Computed values

Formula; Space group; Functional; Result
La3Ir7Pd2; R-3m; r2SCAN meta-GGA; ΔH_f -0.63 eV per atom
CsBeUS4; P21/m; r²SCAN+rVV10 shifted to the HSE06 gap; "refractive index n for 589 nm light polarised at 7° to the c axis 2.66; index of refraction at 25° to the a-axis for a wavelength of 589 nm 2.98; real part of the refractive index at 589 nm with the electric field 22° off the b axis 3.13"